Calculated properties

r2SCAN+rVV10 predicts that PdPtTe₃ (space group R3̄) has a resistivity × MFP, worst axis of 23.1 ×10⁻¹⁶ Ω m². r2SCAN meta-GGA gives IrZn₃ (space group I4/mmm) a resistivity × MFP, worst axis of 12.6 ×10⁻¹⁶ Ω m². r2SCAN meta-GGA gives Mg₇In₅ (space group C2/m) a resistivity × MFP, worst axis of 14.3 ×10⁻¹⁶ Ω m². r2SCAN meta-GGA gives La₆Ru₂RhPt (space group R3) a resistivity × MFP, worst axis of 32.6 ×10⁻¹⁶ Ω m². r2SCAN meta-GGA predicts that CaMg₂Ga₁₀ (space group Fmmm) has a resistivity × MFP, worst axis of 12.0 ×10⁻¹⁶ Ω m². r2SCAN meta-GGA gives Sc₆AuGa₅ (space group Cmmm) a resistivity × MFP, worst axis of 28.9 ×10⁻¹⁶ Ω m². r2SCAN meta-GGA predicts that ScIrPtGa (space group Pmmm) has a resistivity × MFP, worst axis of 17.8 ×10⁻¹⁶ Ω m². r2SCAN meta-GGA predicts that TaNiZn (space group P-62m) has a resistivity × MFP, worst axis of 53.2 ×10⁻¹⁶ Ω m². r2SCAN meta-GGA gives PdPt₂B (space group Cmcm) a resistivity × MFP, worst axis of 13.9 ×10⁻¹⁶ Ω m². r2SCAN meta-GGA predicts that BaCa2Zn3 (space group P4/mmm) has a resistivity × MFP, worst axis of 22.7 ×10⁻¹⁶ Ω m². r2SCAN meta-GGA predicts that VFe₃Co (space group P2₁/m) has a resistivity × MFP, worst axis of 15.1 ×10⁻¹⁶ Ω m² and a current spin polarization of -13 %. r2SCAN meta-GGA predicts that Sr2RhPd3Ge4 (space group P-4m2) has a resistivity × MFP, worst axis of 42.5 ×10⁻¹⁶ Ω m². r2SCAN meta-GGA gives NiPd₃Cu₄ (space group Immm) a resistivity × MFP, worst axis of 13.0 ×10⁻¹⁶ Ω m² and a current spin polarization of 22 %. r2SCAN meta-GGA predicts that Sc2ZrAlN (space group P4/mmm) has a resistivity × MFP, worst axis of 17.6 ×10⁻¹⁶ Ω m². r2SCAN+rVV10 gives AgAu₂SnTe₄ (space group I4̄2m) a resistivity × MFP, worst axis of 31.5 ×10⁻¹⁶ Ω m². r2SCAN+rVV10 gives Sr₂Ca₃As₃ (space group P6₃/mcm) a resistivity × MFP, worst axis of 395 ×10⁻¹⁶ Ω m² and a current spin polarization of 0.0 %. r2SCAN meta-GGA gives LaCu4AsP2 (space group P4/nmm) a resistivity × MFP, worst axis of 40.0 ×10⁻¹⁶ Ω m². r2SCAN meta-GGA gives Cm2Rh3Cu (space group R-3m) a resistivity × MFP, worst axis of 12.7 ×10⁻¹⁶ Ω m². r2SCAN+rVV10 gives Ti₂Te₃Se (space group Pm) a resistivity × MFP, worst axis of 186 ×10⁻¹⁶ Ω m². r2SCAN meta-GGA gives PdAl₃ (space group P2₁/m) a resistivity × MFP, worst axis of 20.0 ×10⁻¹⁶ Ω m². r2SCAN+rVV10 predicts that Y₄SnTe₂S (space group Imma) has a resistivity × MFP, worst axis of 33.1 ×10⁻¹⁶ Ω m². r2SCAN meta-GGA predicts that TiNi2Zn (space group P4/mmm) has a resistivity × MFP, worst axis of 9.40 ×10⁻¹⁶ Ω m². r2SCAN meta-GGA predicts that La2MnRh4Ge3 (space group P-4m2) has a resistivity × MFP, worst axis of 38.8 ×10⁻¹⁶ Ω m². r2SCAN meta-GGA gives Mg3RuRh2In3 (space group P-62m) a resistivity × MFP, worst axis of 19.5 ×10⁻¹⁶ Ω m².